With PBE+rVV10L, we obtain for TaSbF [P3m1] a D(E) averaged from about 0.2 eV below to about 0.2 eV above EF of 0.366 states/eV per atom and an average Fermi velocity of 5.945 10⁵ m/s.